DFT results

Crystal & Space group & Theory & Average volume per atom [Å³/atom] \\
\hline
hexagonal Ti₅Ga₃S & No. 193 & r²SCAN & 15.8 \\